{"formula": "Zr5CuSn3", "sg": "P63/mcm", "case": "r2SCAN structure", "xc": "HSE06 + Boltzmann transport with a constant mean free path", "remark": "the same calculation in r2SCAN missed its lab check; a component's sign depends on the scattering that is assumed; may not be converged; so anisotropic that a polycrystal's value can lie far from the mean", "ordinary weak-field Hall coefficient at 295 K (negative if electron-like) (field along a) [×10⁻¹⁰ m³/C]": -0.560, "ordinary weak-field Hall coefficient at 295 K (negative if electron-like) (field along c) [×10⁻¹⁰ m³/C]": 11.0, "ordinary weak-field Hall coefficient at 295 K (negative if electron-like) (averaged over directions) [×10⁻¹⁰ m³/C]": 3.31}
{"formula": "Ni₃ZnB₂", "sg": "C2/m, No. 12", "case": "crystal structure from r²SCAN, cell edges b, c, a in order of increasing length", "xc": "LAK + Boltzmann transport with a constant mean free path", "remark": "the same calculation in r2SCAN missed its lab check", "ordinary weak-field Hall coefficient at 295 K (negative if electron-like) (averaged over directions) [×10⁻¹⁰ m³/C]": 0.261}
{"formula": "YNiC₂", "sg": "Amm2, No. 38", "case": "crystal structure from r²SCAN, cell edges a, b, c in order of increasing length", "xc": "LAK + Boltzmann transport with a constant relaxation time", "remark": "the same calculation in r2SCAN missed its lab check on Hall coefficients for a constant mean free path; the lattice has imaginary phonons at 295 K in one or more functionals; a component's sign depends on the scattering that is assumed; so anisotropic that a polycrystal's value can lie far from the mean", "ordinary weak-field Hall coefficient at 295 K (negative if electron-like) (field along a) [×10⁻¹⁰ m³/C]": 33.4, "ordinary weak-field Hall coefficient at 295 K (negative if electron-like) (field along b) [×10⁻¹⁰ m³/C]": 0.052, "ordinary weak-field Hall coefficient at 295 K (negative if electron-like) (field along c) [×10⁻¹⁰ m³/C]": 0.856, "ordinary weak-field Hall coefficient at 295 K (negative if electron-like) (averaged over directions) [×10⁻¹⁰ m³/C]": 11.4}
{"formula": "Ti₂Be₁₇", "sg": "R3̄m, No. 166", "case": "crystal structure from r2SCAN", "xc": "r2SCAN + Boltzmann transport with a constant mean free path", "remark": "this method missed its lab check", "ordinary weak-field Hall coefficient at 295 K (negative if electron-like) (field along a) [×10⁻¹⁰ m³/C]": 3.50, "ordinary weak-field Hall coefficient at 295 K (negative if electron-like) (field along c) [×10⁻¹⁰ m³/C]": 1.93, "ordinary weak-field Hall coefficient at 295 K (negative if electron-like) (averaged over directions) [×10⁻¹⁰ m³/C]": 2.98}
{"formula": "Nb₅Si₃B", "sg": "P6₃/mcm, No. 193", "case": "crystal structure from r2SCAN", "xc": "r2SCAN with spin–orbit coupling + Boltzmann transport with a constant mean free path", "remark": "the same calculation in r2SCAN missed its lab check; the mean Hall coefficient's sign depends on the scattering that is assumed", "ordinary weak-field Hall coefficient at 295 K (negative if electron-like) (field along a) [×10⁻¹⁰ m³/C]": -1.69, "ordinary weak-field Hall coefficient at 295 K (negative if electron-like) (field along c) [×10⁻¹⁰ m³/C]": 4.46, "ordinary weak-field Hall coefficient at 295 K (negative if electron-like) (averaged over directions) [×10⁻¹⁰ m³/C]": 0.363}
{"formula": "LiIrAl₂", "sg": "Fm3̄m, No. 225", "case": "crystal structure from r2SCAN", "xc": "r2SCAN with spin–orbit coupling + Boltzmann transport with a constant relaxation time", "remark": "the same calculation in r2SCAN missed its lab check on Hall coefficients for a constant mean free path", "ordinary weak-field Hall coefficient at 295 K (negative if electron-like) [×10⁻¹⁰ m³/C]": 0.716}
{"formula": "ScNiGe", "sg": "Pnma, No. 62", "case": "r²SCAN geometry, b < a < c setting", "xc": "LAK + Boltzmann transport with a constant mean free path", "remark": "the same calculation in r2SCAN missed its lab check; so anisotropic that a polycrystal's value can lie far from the mean", "ordinary weak-field Hall coefficient at 295 K (negative if electron-like) (field along a) [×10⁻¹⁰ m³/C]": 3.77, "ordinary weak-field Hall coefficient at 295 K (negative if electron-like) (field along b) [×10⁻¹⁰ m³/C]": 2.74, "ordinary weak-field Hall coefficient at 295 K (negative if electron-like) (field along c) [×10⁻¹⁰ m³/C]": 2.05, "ordinary weak-field Hall coefficient at 295 K (negative if electron-like) (averaged over directions) [×10⁻¹⁰ m³/C]": 2.85}
{"formula": "ZrIrSn", "sg": "P6̄2c, No. 190", "case": "crystal structure from r2SCAN", "xc": "LAK + Boltzmann transport with a constant mean free path", "remark": "the same calculation in r2SCAN missed its lab check; so anisotropic that a polycrystal's value can lie far from the mean", "ordinary weak-field Hall coefficient at 295 K (negative if electron-like) (field along a) [×10⁻¹⁰ m³/C]": -9.94, "ordinary weak-field Hall coefficient at 295 K (negative if electron-like) (field along c) [×10⁻¹⁰ m³/C]": -22.4, "ordinary weak-field Hall coefficient at 295 K (negative if electron-like) (averaged over directions) [×10⁻¹⁰ m³/C]": -14.1}
{"formula": "anti-CdI2-type ditantalum carbide", "case": "crystal structure from r2SCAN", "xc": "HSE06 + Boltzmann transport with a constant mean free path", "remark": "the same calculation in r2SCAN missed its lab check", "ordinary weak-field Hall coefficient at 295 K (negative if electron-like) (field along a) [×10⁻¹⁰ m³/C]": -13.7, "ordinary weak-field Hall coefficient at 295 K (negative if electron-like) (field along c) [×10⁻¹⁰ m³/C]": -11.0, "ordinary weak-field Hall coefficient at 295 K (negative if electron-like) (averaged over directions) [×10⁻¹⁰ m³/C]": -12.8}
{"formula": "rutile tantalum(IV) oxide", "case": "crystal structure from r2SCAN", "xc": "r2SCAN with spin–orbit coupling + Boltzmann transport with a constant mean free path", "remark": "the same calculation in r2SCAN missed its lab check; the lattice has imaginary phonons at 295 K in one or more functionals; so anisotropic that a polycrystal's value can lie far from the mean", "ordinary weak-field Hall coefficient at 295 K (negative if electron-like) (field along a) [×10⁻¹⁰ m³/C]": -2.43, "ordinary weak-field Hall coefficient at 295 K (negative if electron-like) (field along c) [×10⁻¹⁰ m³/C]": -2.99, "ordinary weak-field Hall coefficient at 295 K (negative if electron-like) (averaged over directions) [×10⁻¹⁰ m³/C]": -2.62}
{"formula": "Nb₅Ga₄", "sg": "P6₃/mcm, No. 193", "case": "crystal structure from r2SCAN", "xc": "r2SCAN + Boltzmann transport with a constant relaxation time", "remark": "this method missed its lab check on Hall coefficients for a constant mean free path; the mean Hall coefficient's sign depends on the scattering that is assumed", "ordinary weak-field Hall coefficient at 295 K (negative if electron-like) (field along a) [×10⁻¹⁰ m³/C]": 3.58, "ordinary weak-field Hall coefficient at 295 K (negative if electron-like) (field along c) [×10⁻¹⁰ m³/C]": -10.8, "ordinary weak-field Hall coefficient at 295 K (negative if electron-like) (averaged over directions) [×10⁻¹⁰ m³/C]": -1.22}
{"formula": "Ni₆Si₂B", "sg": "P6̄2m, No. 189", "case": "crystal structure from r2SCAN", "xc": "LAK + Boltzmann transport with a constant mean free path", "remark": "the same calculation in r2SCAN missed its lab check; so anisotropic that a polycrystal's value can lie far from the mean", "ordinary weak-field Hall coefficient at 295 K (negative if electron-like) (field along a) [×10⁻¹⁰ m³/C]": 2.20, "ordinary weak-field Hall coefficient at 295 K (negative if electron-like) (field along c) [×10⁻¹⁰ m³/C]": -2.25, "ordinary weak-field Hall coefficient at 295 K (negative if electron-like) (averaged over directions) [×10⁻¹⁰ m³/C]": 0.720}
{"formula": "Sr3Ag2", "sg": "R-3", "case": "r2SCAN structure", "xc": "HSE06 + Boltzmann transport with a constant relaxation time", "remark": "the same calculation in r2SCAN missed its lab check on Hall coefficients for a constant mean free path", "ordinary weak-field Hall coefficient at 295 K (negative if electron-like) (field along a) [×10⁻¹⁰ m³/C]": -4.65, "ordinary weak-field Hall coefficient at 295 K (negative if electron-like) (field along c) [×10⁻¹⁰ m³/C]": -4.46, "ordinary weak-field Hall coefficient at 295 K (negative if electron-like) (averaged over directions) [×10⁻¹⁰ m³/C]": -4.59}
{"formula": "Zr5Ge3", "sg": "P63/mcm", "case": "r2SCAN structure", "xc": "r2SCAN + Boltzmann transport with a constant mean free path", "remark": "this method missed its lab check", "ordinary weak-field Hall coefficient at 295 K (negative if electron-like) (field along a) [×10⁻¹⁰ m³/C]": -1.93, "ordinary weak-field Hall coefficient at 295 K (negative if electron-like) (field along c) [×10⁻¹⁰ m³/C]": 9.76, "ordinary weak-field Hall coefficient at 295 K (negative if electron-like) (averaged over directions) [×10⁻¹⁰ m³/C]": 1.97}
{"formula": "LaB₂C₂", "sg": "P4/mbm, No. 127", "case": "crystal structure from r2SCAN", "xc": "r2SCAN + Boltzmann transport with a constant mean free path", "remark": "this method missed its lab check", "ordinary weak-field Hall coefficient at 295 K (negative if electron-like) (field along a) [×10⁻¹⁰ m³/C]": -3.02, "ordinary weak-field Hall coefficient at 295 K (negative if electron-like) (field along c) [×10⁻¹⁰ m³/C]": -3.21, "ordinary weak-field Hall coefficient at 295 K (negative if electron-like) (averaged over directions) [×10⁻¹⁰ m³/C]": -3.08}
{"formula": "ZrNi2Si2", "sg": "I4/mmm", "case": "r2SCAN structure", "xc": "r2SCAN with spin–orbit coupling + Boltzmann transport with a constant relaxation time", "remark": "the same calculation in r2SCAN missed its lab check on Hall coefficients for a constant mean free path", "ordinary weak-field Hall coefficient at 295 K (negative if electron-like) (field along a) [×10⁻¹⁰ m³/C]": 1.46, "ordinary weak-field Hall coefficient at 295 K (negative if electron-like) (field along c) [×10⁻¹⁰ m³/C]": 0.312, "ordinary weak-field Hall coefficient at 295 K (negative if electron-like) (averaged over directions) [×10⁻¹⁰ m³/C]": 1.08}